DFT results

r2SCAN+rVV10 run on one adsorbed F atom on an Cu(100) substrate (remark: not checked against measurements) finished: adsorption energy from the free atom (negative if bound) = -4.163 eV